Simulation summary

Formula, Case, Functional, Remark, ¹⁷O C_Q [MHz]
amorphous InGaZnO4 of low density (5.24 g/cm³), "O atom (bonded to 1 In and 2 Ga; 2.90 Å from the defect) at interstitial H (charge +1; as a hydroxyl; nearest metals Ga at 2.4 Å, Ga at 2.5 Å, Ga at 2.5 Å, Ga at 2.6 Å and Zn at 2.8 Å)", HSE06 on r2SCAN geometries, such values missed their lab check; a learned potential made the glass, 5.11